FeCo3Ga4 (space group P4/mmm), Al substituting for Ga (next to 4 Co and 4 Fe), 6.25% Al / r²SCAN (remark: doubtful) / electronic density of states near the Fermi level (within about 0.4 eV) 0.474 states/eV per atom / degree of spin polarisation around EF -16.10 % / M_tot per cell 12.27 Bohr magnetons / largest local magnetic moment (spin contribution) 2.644 Bohr magnetons
Ti2In (space group P63/mmc) / HSE / electronic density of states near the Fermi level (within about 0.4 eV) 0.746 states/eV per atom
CaIn₂Bi (space group P4/mmm), neutral In vacancy (V_In), simulation box of 32 atoms / HSE / electronic density of states near the Fermi level (within about 0.4 eV) 0.387 states/eV per atom
MoAl₅ (space group R-3c), Zn atom occupying a Mo lattice site (Zn_Mo), 25% Zn substitution / r²SCAN+SOC / electronic density of states near the Fermi level (within about 0.4 eV) 0.348 states/eV per atom
In₁₂SeS₃ (space group R-3m) / r²SCAN+rVV10 / electronic density of states near the Fermi level (within about 0.4 eV) 0.349 states/eV per atom
Mg₂NiAg (space group Fm-3m) / LDA (VWN) / electronic density of states near the Fermi level (within about 0.4 eV) 0.422 states/eV per atom
Nb₃Te (space group Pm-3n), Y atom occupying a Nb lattice site (Y_Nb), 1/24 substitution / r²SCAN+rVV10 / electronic density of states near the Fermi level (within about 0.4 eV) 0.484 states/eV per atom
Y₄Ir₃Au (space group P4/mmm) / GGA-PBEsol / electronic density of states near the Fermi level (within about 0.4 eV) 0.477 states/eV per atom